Computed values

Al2Mg2Se5 (space group P-3m1), at 2 GPa | GLLB-SC | direction-averaged hole mass m_h (harmonic mean): 0.724 m₀
HfSi3C4 (space group P-43m), Imm2 order with 50% unlike pairs | DFT-PBEsol | direction-averaged hole mass m_h (harmonic mean): 0.766 m₀ | G_H: 90.17 GPa | isotropic Young's modulus in the Voigt–Reuss–Hill (VRH) scheme: 234.5 GPa | maximum zone-centre vibrational frequency of the computational cell: 843.2 cm⁻¹ | median energy of optical excitations: 5.055 eV | relative energy vs. Amm2 ordering: -0.203 meV/atom